Calculated properties

Compound  System  Method  Remark  Result
melt-quenched amorphous O0.4545Hf0.1818Si0.1818N0.1818  Mn_Si, EF pinned at the VBM, reservoirs: δ-Mn and elemental Si, site-averaged  DFT (r2SCAN)  the same calculation in HSE06 failed its lab check in oxides; a learned potential made the glass  formation energy (charge +1) 3.14 eV; formation energy (charge 0) 3.48 eV; formation energy (charge -1) 4.32 eV; formation energy (charge -2) 6.25 eV
amorphous InGaZnO4  Sb on In's site, mean over sites, Fermi level at the valence band's top, against rhombohedral Sb and tetragonal In  DFT (r2SCAN)  the same calculation in HSE06 failed its lab check; a learned potential made the glass  formation energy (charge +2) -1.42 eV; formation energy (charge +1) 0.26 eV; formation energy (charge 0) 1.24 eV
melt-quenched amorphous O0.6667Zr0.3333  Ba_Zr, averaged over sites, EF = E_VBM, chemical potentials from bcc Ba and ω-Zr  DFT (r2SCAN)  the same calculation in HSE06 failed its lab check; a learned potential made the glass  formation energy (charge 0) 6.77 eV; formation energy (charge -1) 7.84 eV; formation energy (charge -2) 8.62 eV